| Compound | Space group | Method | Volume [Å^3/atom] |
|---|---|---|---|
| LuAsTe | P4/nmm | r2SCAN | 24.1 |